First-principles data

compound; symmetry; method; remark; ΔH_mix relative to V6GaRh (Pm-3) and V6CoRh (Pm-3) [meV atom⁻¹]
V12GaCoRh2; #202; BLYP; doubtful: it includes the strain energy of another functional's geometry; 5.098